Computed values

Q: What does a model fitted to full electron-phonon transport (PBEsol, on bands fitted to HSE06's, with spin-orbit coupling) give for Cd2SiS4 (I-42m, tetragonal)?
A: The optimal orientation-averaged p-type S²σ from a model fitted to full e-ph matrix elements is 5.4 μW/(cm K²).

Q: What does a model fitted to full electron-phonon transport (PBEsol, on bands fitted to HSE06's, with spin-orbit coupling) give for ordered BeSe0.5S0.5 (P-4m2, tetragonal)?
A: The optimal orientation-averaged p-type S²σ from a model fitted to full e-ph matrix elements is 16 μW/(cm K²).